α-cristobalite SiO2(101) slab bearing 4.9 single silanols (≡Si-OH) per square nanometer of surface, band of the Hf-Cl stretch of Cl bonded to Hf (mixed with the Hf-O stretch of OH bonded to Hf and Sn; one mode per cell) at the reacting site after the step Sn-O-H* + HfCl4 → Sn-O-HfCl3* + HCl (earlier: SnCl4 binds at O-H and loses Cl as HCl, then H2O replaces the grafted group's Cl with OH, releasing HCl (three times)), simulation cell of 1.6 nm² by rev-vdW-DF2 (remark: such values missed their lab check in r2SCAN+rVV10; the product may have lower forms; less sure, as it couples to atoms that were held) → ω_harm 380 cm^-1
Ir (space group Fm-3m), decohesion at a (111) layer of beryllium atoms substituting for iridium, Be areal density 3.91 nm⁻², i.e. 1 per 4 in-plane primitive cells, uncharged cell, interlayer spacing 2.22 Å at the cut by RPBE on rescaled r2SCAN geometries (remark: the same calculation in r2SCAN missed its lab check) → segregation energy per Be atom from the bulk to the relaxed fracture surface (negative for an embrittler) 0.23 eV, change in relaxed work of separation ΔW_sep/W_sep,0 relative to the pure crystal 3.3 %
HBr adsorbed on hydroxylated α-Al2O3(1-102), with 4.1 terminal OH and 4.1 bridging OH per nm², coverage 0.82 per nm², intact by rev-vdW-DF2//r2SCAN+rVV10 (remark: not checked against measurements; at best metastable, as a reacted form is lower in r2SCAN+rVV10) → adsorption energy (negative if bound) -0.31 eV
InGaZnO4 (space group P2/m), Ga on Zn's site next to Li on Zn's site, Ga and Zn ordered in rows, charge +1, spin 1/2, about C1 symmetry, nucleus: O with 2 Ga at 1.85 to 2.12 Å and 2 Zn at 2.05 to 2.06 Å, 2.62 Å from the atom with the most spin by HSE06 hybrid DFT → Fermi contact hyperfine coupling a_iso of ¹⁷O -7.99 MHz, uniaxial hyperfine constant b of the oxygen-17 nucleus (A∥ = a + 2b) -11.8 MHz, ¹⁷O quadrupolar coupling constant C_Q -3.09 MHz, EFG asymmetry (V_xx − V_yy)/V_zz 0.41, atomic spin population (Voronoi partitioning) 0.064 electrons, N_s↑ − N_s↓ in the atom's PAW sphere 0.002 electrons
amorphous In-Ga-Zn-O (In:Ga:Zn = 1:2:1), In atom (bonded to 5 O; to 6 O without the defect; 2.89 Å from the defect) at an O vacancy (charge 0; the missing O was bonded to 1 In and 2 Ga; nearest metals Ga at 1.5 Å, Ga at 1.8 Å, In at 2.9 Å, In at 2.9 Å and Zn at 3.2 Å) by LAK on r2SCAN geometries (remark: such values missed their lab check, which had only other elements; a learned potential made the glass) → ¹¹⁵In C_Q 333 MHz
m-HfO2, scandium substituting for hafnium next to tungsten substituting for hafnium, lowest-energy structure taken separately for each charge by DD-r2SCAN (remark: not checked against measurements) → relaxation volume ΔV_rel of the +1 charge state, Fermi energy at the valence band edge -6.5 Å^3, defect relaxation volume in charge state +1 at E_F = E_CBM -5.2 Å^3, strain derivative of the defect formation energy, dE_f/dε, for biaxial tension in the (001) plane, q = +1, E_F at the VBM 129 meV/%, strain coefficient of the formation energy for uniaxial stress along [100], tension positive, charge state q = +1, E_F = VBM 72 meV/%
amorphous In-Ga-Zn-O (In:Ga:Zn = 4:1:1), O atom (neighbours Ga at 1.94 Å (which has 3 O), In at 2.05 Å (4 O), In at 2.30 Å (6 O), In at 2.33 Å (6 O); 3.17 Å from the defect) at an O vacancy holding one H (charge -1; as H on metal; the missing O was bonded to 2 In, 1 Ga and 1 Zn; nearest metals In at 1.7 Å, Ga at 1.8 Å, Zn at 2.3 Å, In at 2.5 Å and Zn at 3.8 Å) by LAK ΔSCF on r2SCAN geometries (remark: not checked against measurements; a learned potential made the glass; metals trap two of the electrons, and in HSE06 such forms are almost never as stable as charge +1; without the cell's charged background, about 0.2 eV higher per unit of positive charge) → XPS chemical shift ΔE_b of the O 1s level relative to its mean in the defect-free film 0.17 eV
reaction Rh(MeCp)(chd)* → Rh(chd)* + (MeCp)* on Rh(211) precovered with 1.7 (MeCp) per nm², 1.78 nm² cell, chd: 1,3-cyclohexadiene by r2SCAN+rVV10//rev-vdW-DF2 (remark: the same calculation in rev-vdW-DF2 missed its lab check on clean surfaces' barriers; the layer has a lower arrangement that the search missed; the barrier may be far too high, as the top wasn't joined to the reactant; no saddle, as the path falls straight to the products; the slab's lower magnetic state isn't used) → barrier along the proposed path, relative to the gas-phase reactant -2.77 eV